Calculated properties

At the scalar-relativistic PBE0 level, a pair of neutral Sb and Hg atoms in vacuum (lowest electronic state found, relative to the separate atoms) (remark: not checked against measurements) shows an E_int at R = 2.6 Å of 0.225 eV, an E_int at R = 2.8 Å of -0.011 eV and an E_int at R = 3 Å of -0.086 eV. At the PBEsol on rescaled r²SCAN geometries level, B at an interstitial site in ScAl₃ in Pm3̄m (under 1 bar each of B2H6 and H2, if no compound forms) (remark: not checked against measurements) shows a log₁₀ ceq (dissolved B atoms per host atom, T = 100 °C) of -14.5 and a log₁₀ ceq (dissolved B atoms per host atom, T = 400 °C) of -5.9. At the transition-state theory on PBE0-D3(BJ) with Lindemann falloff level, the gas-phase reaction PtO2 → Pt + O2 (remark: the same calculation in ωB97M-V missed its lab check on main-group rates) shows a log10 of the pressure-dependent rate constant in s⁻¹ at 300 °C and 100 Pa of N₂ of -22.0. According to r²SCAN+rVV10//rev-vdW-DF2, Co(CH3CH(CH3)NCHCNCH(CH3)CH3)(iPr-dad) adsorbed on Si-terminated CoSi2(111) (iPr-dad: 1,4-diisopropyl-1,4-diazabutadiene) (remark: the same calculation in rev-vdW-DF2 missed its lab check; close to its periodic image, so may depend on the cell's size) has an E_f (vs. Co(s), CH₄(g), NH₃(g), H₂(g)) of 14.12 eV. According to RPBE-D3//r²SCAN+rVV10, trimethylaluminum (TMA) on Cl-terminated Ge(111) (one Cl per top-layer Ge atom) (coverage 0.80 per nm², intact) (remark: not checked against measurements; counts from the monomer, though the vapour can be largely dimers) has an electronic adsorption energy ΔE_ads, exothermic negative of -0.34 eV. According to scalar-relativistic r²SCAN, an isolated pair of neutral N and Br atoms (lowest electronic state found, the interaction energy over the bare nuclei's repulsion) (remark: not checked against measurements) has an interatomic screening function at 0.4 Å separation of 0.112, an interatomic screening function at 0.45 Å separation of 0.0909, an interatomic screening function at 0.5 Å separation of 0.0745, an interatomic screening function at 0.6 Å separation of 0.0519, an interatomic screening function at 0.7 Å separation of 0.0370 and an interatomic screening function at 0.8 Å separation of 0.0257. According to RPBE ΔSCF on r²SCAN+rVV10 geometries, a C atom (bonded to 3 H and Al; one of 2 alike) of intact adsorbed AlMe2F on bare Cu(111) (coverage 1.14 per nm²) (remark: not checked against measurements) has a core-level C 1s binding-energy shift (relative to C bonded to 3 H and Al in gaseous AlMe2F, after adding the adsorbate-free surface's work function) of -2.43 eV. At the DFT (r2SCAN) level, a Tc substitutional on Hf in baddeleyite-type HfO₂ (in its lowest form at each charge) (remark: the supercell may bias an open shell's anisotropy; not checked against measurements) shows a lowest principal elastic dipole moment at charge 0 (positive sign: defect expands the lattice) of -7.9 eV, an intermediate eigenvalue of the elastic dipole tensor in charge state 0 (positive for lattice expansion) of -0.8 eV and a largest principal value of the elastic dipole tensor in charge state 0 (positive for lattice expansion) of 3.0 eV.